Calculated properties

compound; case; theory; remark; log10 of the reactive sticking coefficient at 300 °C
reaction Rh(acac)(cod)* → Rh(cyclo[CH2CH2CHCHCH2CHCHCH])(acac)* + H* on Rh(111) precovered with 15.9 Zn per nm²; 1.57 nm² cell, acac: acetylacetonate, cod: 1,5-cyclooctadiene; harmonic transition-state theory on RPBE//rev-vdW-DF2; may be too fast, as any rise to the separated fragments isn't counted; -30.9